one Al atom replacing In in the vicinity of the bixbyite-type In<sub>2</sub>O<sub>3</sub>(001)/amorphous Al<sub>2</sub>O<sub>3</sub> interface, distance to interface 1: 6.6 Å, bixbyite In<sub>2</sub>O<sub>3</sub> side / DFT-HSE06 (remark: one site in one model; a metastable level; involves a charge at which the stack's own anions bond to each other; this method missed its lab check) / (+2/+1) charge-transition level measured from the valence-band top of bixbyite In<sub>2</sub>O<sub>3</sub>: 1.40 eV